Calculated properties

- BaInVF6 in No. 156, neutral Cu interstitial (Cu_i), 27-atom supercell, referenced to the pure elements: r2SCAN meta-GGA defect formation energy 2.21 eV
- Pt8PdCu2 in C2/m: PET-OMAD-S (machine-learned potential) (remark: without LO-TO splitting) maximum zone-center phonon frequency (no LO-TO splitting) 204 cm⁻¹
- TaMnIrRh in I-4m2, neutral Ir-on-Ta antisite, 32-atom cell, from the pure elements: DFT (PBEsol) defect formation energy 0.82 eV
- TaNb3VN5 in No. 156, neutral missing N atom (Va_N) (site 4 of 5), 40-atom supercell, referenced to the pure elements: r2SCAN+D3(BJ) defect formation energy 5.01 eV
- PdAuNiSn2 in P3m1: DFT (PBEsol) volume per atom 18.1 A^3/atom
- Ti3Ta2C4 in C2/m, Mo substituting for Ta, 1 in 6: r2SCAN meta-GGA lattice parameter a 10.19 Å, lattice constant b 3.098 Å, lattice parameter c 7.515 Å, mean dopant–neighbour distance over the 4 closest atoms 2.134 Å, lattice volume change on a per-atom basis -0.751 %
- Mg3Ir2RhIn3 in No. 189, (10-10) surface plane, d_slab = 6.6 Å: DFT-LDA WF 4.39 eV
- Cu3V2O8 in P21/c, W substituting for V, 1 in 4: DFT (PBEsol) (remark: not the ground state) ΔE_sub 0.43 eV
- MnFe2Ni3 in P4/nmm: SevenNet-0 (machine-learned potential) bulk modulus 118 GPa
- ScPt2In in P4/mmm: r2SCAN meta-GGA electronic DOS in a window of about ±0.2 eV centered on the Fermi energy 0.406 states/eV per atom, average electron speed at the Fermi level 6.058 10⁵ m/s
- Ti3Mo2Ni in P4/mmm, neutral Mo vacancy, 24-atom cell, from the pure elements: DFT-LDA (remark: doubtful: it includes the strain energy of another functional's geometry) defect formation energy 2.22 eV
- antifluorite magnesium methanide, (111) surface plane, d_slab = 12.5 Å: r2SCAN meta-GGA surface energy γ 0.97 J m⁻²
- ScInW2O8 in P-3m1, neutral W vacancy, 36-atom cell: HSE06 hybrid DFT calculated largest Eg near the Fermi energy 4.409 eV, calculated HOMO-LUMO gap 4.409 eV
- MgZrRhIn in F-43m, (110) surface, 7.0 Å film: HSE06 hybrid DFT calculated bandgap energy 0.00 eV
- Pb3S2Se in C2/c, (010) surface, 6.3 Å film: GAM (remark: doubtful: it includes the strain energy of another functional's geometry) surface energy γ 0.45 J m⁻²
- Ni3InAl2, (110) slab, thickness t ≈ 8 Å (ordered-cell indices): DFT-LDA electronic DOS in a window of about ±0.2 eV centered on the Fermi energy 0.486 states/eV per atom
- Fe5Co3PdNi in No. 99: DFT (PBEsol) lowest zone-center optical phonon frequency (negative if imaginary) 73.08 cm⁻¹
- La2NiGaSi2 in No. 44, (010) surface plane, d_slab = 6.3 Å: DFT (PBEsol) WF 3.37 eV
- Rb4GaI5 in No. 79, (100) surface plane, d_slab = 11.2 Å: DFT-LDA calculated Eg (direct) 3.362 eV
- Sr2HfCoO6 in No. 139: PBEsol+DMFT maximum long-time d-shell magnetic moment in the paramagnetic phase 0.990 Bohr magnetons, largest instantaneous d-shell magnetic moment 1.530 Bohr magnetons
- AgHgF6 in No. 2, neutral interstitial F (F_i), 32-atom host supercell: HISS electronic DOS in a window of about ±0.4 eV centered on the Fermi energy 0.121 states/eV per atom
- Cs2LiYI6 in No. 225, neutral missing Y atom (v_Y), 40-atom host supercell: r2SCAN+rVV10 (remark: doubtful: the moment doesn't fit the electron count, so bands are partly filled on this k-mesh) total magnetization of the cell 1.478 Bohr magnetons, highest spin magnetic moment among all atomic sites 0.133 Bohr magnetons
- LaAt3 in Cmcm, sheet, 1 layer: GAM calculated bandgap energy 0.89 eV
- PdCo2NiGe2 in No. 156, Pt substitutional on Ni (Pt_Ni), substituted fraction x = 1/6: BLYP (remark: doubtful) total magnetization of the cell 1.186 Bohr magnetons
- Y3PS2 in No. 12: r2SCAN meta-GGA ΔHf -2.21 eV/atom
- Ta2Nb5 in No. 166: r2SCAN+SOC electronic DOS in a window of about ±0.2 eV centered on the Fermi energy 1.351 states/eV per atom
- Ti2Co3Ir in No. 31: MACE-MPA-0 (machine-learned potential) (remark: doubtful: it relaxed to a cell whose proportions differ from the given one's by over 8%) volume per atom 12.7 A^3/atom
- Cu4Al in No. 164, (10-10) surface plane, d_slab = 9.1 Å: HSE12s (remark: doubtful: it includes the strain energy of another functional's geometry) surface energy γ 1.14 J m⁻²
- NbMo2CrN4 in No. 156, O substitutional on N (O_N) (next to 6 Mo), substituted fraction x = 1/16: HSE06 hybrid DFT (remark: doubtful: the cells may differ in a second way, such as a distortion that only some of them made, so their differences needn't come from the stated change) electronic DOS in a window of about ±0.4 eV centered on the Fermi energy 0.366 states/eV per atom
- ordered SrPb2O2Br1.5Cl0.5 in No. 1: HSE06 hybrid DFT calculated bandgap energy 3.37 eV
- La4InCl5 in No. 2, neutral interstitial Cl (Cl_i), 30-atom supercell, referenced to the pure elements: DFT-LDA (remark: doubtful: it includes the strain energy of another functional's geometry) defect formation energy -3.37 eV
- YSc2CBi in No. 10, Ge substitutional on Bi (Ge_Bi), substituted fraction x = 1/6: vdW-DF3-opt1 electronic DOS in a window of about ±0.4 eV centered on the Fermi energy 0.726 states/eV per atom